Simulation summary

With HSE03, we obtain for MoSeTe (P-6m2) (+2.4% biaxial strain in the (0001) plane) a calculated bandgap energy of 0.49 eV.

With HSE06@PBE, we obtain for Ba3SrTa2O9 (P-3m1) (+2% biaxial strain in the (11-20) plane) a calculated bandgap energy of 5.15 eV.

Calculations on Zn3GeSSe2Te (Pm) with optB86b-vdW yield a calculated bandgap energy of 0.72 eV.

Calculations on Y3CH5 (P-62m) with r2SCAN meta-GGA yield a calculated bandgap energy of 0.00 eV.

With HSE06 hybrid DFT, we obtain for ScAl2GaO6 (R3) a calculated bandgap energy of 6.60 eV.

With HSE06@PBE, we obtain for HgPNI2 (Amm2) a calculated bandgap energy of 1.88 eV.

Calculations on TiSi3O8 (C222) with HSE06 hybrid DFT yield a calculated bandgap energy of 4.84 eV.

With GGA-PBEsol, we obtain for YCr5Fe7 (Imm2) (-2% biaxial strain in the (001) plane) a calculated bandgap energy of 0.00 eV.

Calculations on ZrSnPtSe6 (R3) (-1.6% biaxial strain in the (0001) plane) with HSE06@PBE yield a calculated bandgap energy of 1.28 eV.

With DFT-LDA, we obtain for SiSBr2 (C2/m) a calculated bandgap energy of 0.00 eV.

With TPSS, we obtain for PdAg2Cu3Sn2 (Pm) (-0.8% uniaxial strain along [100]) a calculated bandgap energy of 0.00 eV.

Calculations on Mg2TlAlI8 (Cmmm) with HSE06@PBE yield a calculated bandgap energy of 0.99 eV.

Calculations on Na2MnCl4 (Pbam) (spins ferromagnetic) with PBE0 yield a calculated bandgap energy of 5.76 eV.

With WC, we obtain for TiNbAl6 (C2/m) a calculated bandgap energy of 0.00 eV.

With LAK, we obtain for CdHgSSe (R3m) a calculated bandgap energy of 0.35 eV.

With HSEsol, we obtain for HfTi3O8 (Cm) a calculated bandgap energy of 4.39 eV.